Calculated properties

Formula & Symmetry & Theory & Result \\
\hline
Ca8HgGe15O40 & P1 & r²SCANh & volume 11.0 Å³/atom \\
Hf2ZrIn2N2 & R-3m & r2SCAN meta-GGA & formation energy -1.13 eV/atom \\
HgSi6O12 & Cmc21 & r2SCAN meta-GGA & volume 16.1 Å³/atom \\
Sc7CrO12 & C2/c & HSE06 hybrid DFT & volume 11.6 Å³/atom \\
Ca3In2P4 & Pnnm & r2SCAN meta-GGA & formation energy -1.01 eV/atom \\
In3Al3SiS8 & P4222 & r²SCAN+rVV10 & volume 23.5 Å³/atom \\
Cs5RbPtTe2 & Amm2 & DD-r²SCANH with spin-orbit coupling & computed band gap 2.82 eV \\
Y2AlN3 & C2/c & HSE06 hybrid DFT & computed least direct gap 2.90 eV; computed band gap with spin-orbit coupling 2.67 eV \\